{"formula": "monoclinic Cu2ZnSnTe2Se2", "sg": "C2", "case": "pair: Cu Zn", "xc": "a learned potential, in random cells that it relaxed and DFT didn't", "ordering energy by a learned potential, in cells that it relaxed and DFT didn't [meV per atom]": 12}
{"formula": "cubic MnCo7", "sg": "Fm-3m", "case": "(1 1 1)-oriented surface", "xc": "RPBE", "remark": "on the MnCo3 side of (111), C next to Co, O to Co and Mn", "energy of CO2's fragments side by side in RPBE [eV]": -0.78}
{"formula": "LuH3", "sg": "P-3c1", "xc": "HSE06", "theoretical band gap [eV]": 0.00}
{"formula": "MgAl2O4 spinel", "sg": "Fd-3m", "xc": "r2SCAN+U", "density [g/cm³]": 3.58, "energy above competing phases [meV/atom]": -41, "observed": "density 3.6 g/cm³"}
{"formula": "tetragonal InSn2Bi", "sg": "I-42d", "xc": "PBEsol", "net magnetic moment [μB per atom]": 0.00}
{"formula": "orthorhombic Hf3AlN", "sg": "Cmcm", "xc": "r2SCAN", "mean surface energy of the equilibrium shape [J/m²]": 2.14, "share of the equilibrium shape on its main form of face [%]": 33.5, "flatness of the equilibrium shape": 1.04, "elongation of the equilibrium shape": 1.02, "sphericity of the equilibrium shape": 0.95, "formation energy of a 5 nm particle [eV per atom]": -0.770}
{"formula": "triclinic Ag2HgSnTe2S2", "sg": "P1", "xc": "HSE06", "theoretical band gap [eV]": 0.77}
{"formula": "monoclinic Ca2Pt9Ge3", "sg": "C2/c", "xc": "r2SCAN", "bulk modulus [GPa]": 173}